Computed values

Electron transport in melilite-type Sr$_2$ZnGe$_2$O$_7$ was studied in r2SCAN+SOC, where its 900 K Seebeck coefficient when doped to 1e+18 carriers per cubic centimeter equals -521 μV K⁻¹, its 900 K Seebeck coefficient when doped to 1e+19 carriers per cubic centimeter equals -325 μV K⁻¹ and its 900 K Seebeck coefficient when doped to 1e+20 carriers per cubic centimeter equals -146 μV K⁻¹. Electron transport in ZnIn$_2$Se$_4$ (zinc indium selenide) (No. 82) was studied in r2SCAN+SOC, where its 900 K Seebeck coefficient when doped to 1e+18 carriers per cubic centimeter equals -401 μV K⁻¹, its 900 K Seebeck coefficient when doped to 1e+19 carriers per cubic centimeter equals -213 μV K⁻¹ and its 900 K Seebeck coefficient when doped to 1e+20 carriers per cubic centimeter equals -78 μV K⁻¹. Within HSE06+SOC, holes in BaGa2O4 (Cmc21) (remark: The holes are so heavy that they may hop rather than move in bands, which the calculation assumes) is found to have a 900 K Seebeck coefficient when doped to 1e+18 carriers per cubic centimeter of 872 μV K⁻¹, a 900 K Seebeck coefficient when doped to 1e+19 carriers per cubic centimeter of 674 μV K⁻¹, a 900 K Seebeck coefficient when doped to 1e+20 carriers per cubic centimeter of 476 μV K⁻¹ and a 900 K Seebeck coefficient when doped to 1e+21 carriers per cubic centimeter of 278 μV K⁻¹. Holes in Ba$_2$SrTi$_2$O$_7$ (No. 139) was studied in r2SCAN+SOC, where its 900 K Seebeck coefficient when doped to 1e+18 carriers per cubic centimeter equals 886 μV K⁻¹, its 900 K Seebeck coefficient when doped to 1e+19 carriers per cubic centimeter equals 688 μV K⁻¹, its 900 K Seebeck coefficient when doped to 1e+20 carriers per cubic centimeter equals 490 μV K⁻¹ and its 900 K Seebeck coefficient when doped to 1e+21 carriers per cubic centimeter equals 291 μV K⁻¹. Holes in Zr$_2$TiO$_6$ (No. 136) was studied in HSE06+SOC, where its 900 K Seebeck coefficient when doped to 1e+18 carriers per cubic centimeter equals 717 μV K⁻¹, its 900 K Seebeck coefficient when doped to 1e+19 carriers per cubic centimeter equals 519 μV K⁻¹, its 900 K Seebeck coefficient when doped to 1e+20 carriers per cubic centimeter equals 322 μV K⁻¹ and its 900 K Seebeck coefficient when doped to 1e+21 carriers per cubic centimeter equals 143 μV K⁻¹. Electron transport in Cu$_2$Ga$_2$TeS$_3$ (No. 5) was studied in r2SCAN+SOC, where its 900 K Seebeck coefficient when doped to 1e+18 carriers per cubic centimeter equals -411 μV K⁻¹, its 900 K Seebeck coefficient when doped to 1e+19 carriers per cubic centimeter equals -227 μV K⁻¹ and its 900 K Seebeck coefficient when doped to 1e+20 carriers per cubic centimeter equals -101 μV K⁻¹. Within r2SCAN+SOC, holes in Ca$_3$Ir(CN)$_3$ (No. 176) (remark: The undoped crystal's own electrons and holes change the coefficient by 10 μV/K or more up to 10¹⁸ per cm³ at 600 K and up to 10¹⁹ at 900 K, and the second set's often at heavier doping and lower temperature too. Those values, of which some even have their sign reversed, hang on the gap, and on giving electrons and holes the same relaxation time. r2SCAN usually makes a gap too narrow. HSE06 gives these bands a gap of 1.43 eV) is found to have a 900 K Seebeck coefficient when doped to 1e+18 carriers per cubic centimeter of -301 μV K⁻¹, a 900 K Seebeck coefficient when doped to 1e+19 carriers per cubic centimeter of 476 μV K⁻¹, a 900 K Seebeck coefficient when doped to 1e+20 carriers per cubic centimeter of 417 μV K⁻¹ and a 900 K Seebeck coefficient when doped to 1e+21 carriers per cubic centimeter of 216 μV K⁻¹. Within r2SCAN+SOC, holes in K$_2$AgBi (No. 63) (remark: The undoped crystal's own electrons and holes change the coefficient by 10 μV/K or more up to 10¹⁸ per cm³ at 900 K, and the second set's often at heavier doping and lower temperature too. Those values hang on the gap, and on giving electrons and holes the same relaxation time. r2SCAN usually makes a gap too narrow. HSE06 gives these bands a gap of 1.12 eV) is found to have a 900 K Seebeck coefficient when doped to 1e+18 carriers per cubic centimeter of 516 μV K⁻¹, a 900 K Seebeck coefficient when doped to 1e+19 carriers per cubic centimeter of 563 μV K⁻¹, a 900 K Seebeck coefficient when doped to 1e+20 carriers per cubic centimeter of 369 μV K⁻¹ and a 900 K Seebeck coefficient when doped to 1e+21 carriers per cubic centimeter of 177 μV K⁻¹.